Crystal & Symmetry & Case & Theory & WF [eV] \\
\hline
Hf2TaSi2(100) surface & P4/mbm, No. 127 & slab thickness = 16.9 Å & rMS-RPBEl & 3.79 \\